[r2SCAN] Th2OsInPb (P21/m): Im ε_inter at ħω = 3 eV = 17, Im ε_inter at ħω = 5 eV = 9.8
[r2SCAN] ThMn12-type YFe12: formation energy per atom = 0.03 eV per atom
[r2SCAN+U+rVV10] MgNiBr4 (No. 166): volume = 25.0 Å³/atom
[r2SCAN] Mg2Ag7Al2 (No. 44): principal component of the electric field gradient at the magnesium site = -0.97 ×10²¹ V/m², asymmetry parameter of the electric field gradient at Mg = 0.91, magnitude of the Mg quadrupole coupling constant = 4.67 MHz, frequency of the uppermost Mg NQR line = 1.25 MHz